| formula | case | theory | Bader charge of the reacting Cu atom at the transition state [e] | Bader charge of the reacting C atom at the transition state [e] | Bader charge of the reacting H atom at the transition state [e] |
|---|---|---|---|---|---|
| clean (111) facet of Cu | reaction Hf(NEtMe)4 → C12H31HfN4* + H* (by C-H scission; Hf(NEtMe)4 = tetrakis(ethylmethylamido)hafnium) at a full inhibitor layer of ethanol (bound by EtOH → C2H5O* + ½ H2; 4.7 per nm²), less one molecule per cell,, supercell area of 1.48 nm² | r2SCAN+rVV10 | 0.08 | 0.56 | -0.28 |